Simulation summary

PET-MAD-S 1.6 (machine-learned potential) predicts that BaBi2 (P6/mmm) (remark: without LO-TO splitting) has a highest-frequency Γ mode without LO–TO splitting of 83 cm^-1.
PET-OMAD-S (machine-learned potential) predicts that HfTi2TaSi8 (Pm) (remark: without LO-TO splitting) has a highest-frequency Γ mode without LO–TO splitting of 448 cm^-1.
PET-MAD-S 1.6 (machine-learned potential) gives BC8 silicon (remark: without LO-TO splitting) a highest-frequency Γ mode without LO–TO splitting of 453 cm^-1. In the lab, Si (Fd-3m) shows a highest zone-centre phonon of 523 cm⁻¹ (298 K, Raman scattering).
PET-OMat-S (machine-learned potential) gives orthorhombic WVO4 (Cmmm, #65) (remark: doubtful: it relaxed to a cell whose proportions differ from the given one's by over 8%; without LO-TO splitting) a highest-frequency Γ mode without LO–TO splitting of 826 cm^-1.
PBE+D3(BJ) predicts that trigonal ordered Cd0.5Zn0.5S0.5Se0.5 (P3m1, #156) (at 6 GPa) (remark: without LO-TO splitting) has a highest-frequency Γ mode without LO–TO splitting of 314 cm^-1.
GGA-PBE gives an ultrathin sheet of tin(IV) selenide (SnSe2) (-1.2% uniaxial strain in its plane, at right angles to a shortest lattice vector) (remark: without LO-TO splitting) a highest-frequency Γ mode without LO–TO splitting of 252 cm^-1.
MEAM (force field) predicts that MgAl2 (Fd-3m) (-0.75% biaxial strain in the (001) plane) (remark: without LO-TO splitting) has a highest-frequency Γ mode without LO–TO splitting of 418 cm^-1.
PET-OMat-S (machine-learned potential) predicts that rhombohedral Ti2Al3 (R-3m, #166) (remark: without LO-TO splitting) has a highest-frequency Γ mode without LO–TO splitting of 318 cm^-1.
PET-OMat-S (machine-learned potential) predicts that tetragonal MnFePd3Ni3 (P-4m2, #115) (remark: without LO-TO splitting) has a highest-frequency Γ mode without LO–TO splitting of 251 cm^-1.
GGA-PBEsol gives an ultrathin sheet of WCrO6 (remark: without LO-TO splitting) a highest-frequency Γ mode without LO–TO splitting of 1069 cm^-1.
GFN1-xTB (tight binding) gives orthorhombic GeSi5 (Imm2, #44) (+1% uniaxial strain along [001]) (remark: without LO-TO splitting) a highest-frequency Γ mode without LO–TO splitting of 437 cm^-1.
r²SCAN+D3(BJ) predicts that tetragonal CdSnO2 (P4mm, #99) (at 2 GPa) (remark: without LO-TO splitting) has a highest-frequency Γ mode without LO–TO splitting of 505 cm^-1.